* an O vacancy near the interface of amorphous Al2O3 on bixbyite In2O3(001), 2.5 Å into the bixbyite In2O3 from interface 2, at a site bonded to 4 In: DFT (r2SCAN) (remark: one site in one model; one charge is only metastable; the same calculation in HSE06 missed its lab check) transition level above valence band of bixbyite In2O3 (+2/+1) 1.89 eV, transition level above valence band of bixbyite In2O3 (+1/0) 2.03 eV